Calculated properties

previously bare (111) facet of bixbyite-phase In₂O₃ on which O atoms at an areal density of 5.1 nm⁻² have each been replaced with 2 Br, removal of one surface atom as InBr3(g), in-plane supercell area: 1.78 nm2 by rev-vdW-DF2//r2SCAN+rVV10 (remark: not checked against measurements; a rebuilt layer, which a real surface needn't reach; an upper bound) -> removal energy at the easiest site found, with any ligands taken from the surface 0.84 eV
germanium (100) surface, initially bare with p(2×2) buckled dimers, with 6.3 × 10¹⁴ H atoms/cm² adsorbed, removal of one surface atom as GeH(g), in-plane supercell area: 1.28 nm2 by rev-vdW-DF2//r2SCAN+rVV10 (remark: not checked against measurements; an upper bound) -> removal energy at the easiest site found, with any ligands taken from the surface 5.05 eV